DFT results

Task: estimate the HSE06//r²SCAN+rVV10 result for Cl/InP(110) with 10.9 Cl atoms nm⁻² adsorbed on the originally clean surface (periodic surface cell, 1.47 nm² in area) (remark: a rebuilt layer, which a real surface needn't reach; r2SCAN+rVV10 missed its lab check on level shifts).
Answer: highest occupied level of the slab's upper half (relative to vacuum) -6.62 eV and lowest unoccupied level of the slab's upper half (relative to vacuum) -4.43 eV

Q: What does r²SCAN+rVV10 give for a reconstructed, F-bearing fluorinated wurtzite ZnO(101̄0) surface with 0.7 HF/nm² adsorbed (periodic surface cell, 1.34 nm² in area) (remark: a rebuilt layer, which a real surface needn't reach)?
A: The highest occupied level of the slab's upper half (relative to vacuum) is -7.29 eV and the lowest unoccupied level of the slab's upper half (relative to vacuum) is -5.40 eV.

Q: What does HSE06//r²SCAN+rVV10 give for Si₀.₅Ge₀.₅(100)-(2×1), with one Cl on each dimer atom, after replacing 1.6 Cl per nm² by F (periodic surface cell, 1.23 nm² in area) (remark: one random arrangement of the alloy; r2SCAN+rVV10 missed its lab check on level shifts)?
A: The highest occupied level of the slab's upper half (relative to vacuum) is -6.73 eV and the lowest unoccupied level of the slab's upper half (relative to vacuum) is -5.06 eV.

Q: What does HSE06//r²SCAN+rVV10 give for a rearranged form of amorphous Si3N4 with F and NH (periodic surface cell, 1.16 nm² in area) (remark: one patch of a glass that a learned potential made)?
A: The highest occupied level of the slab's upper half (relative to vacuum) is -7.28 eV and the lowest unoccupied level of the slab's upper half (relative to vacuum) is -1.95 eV.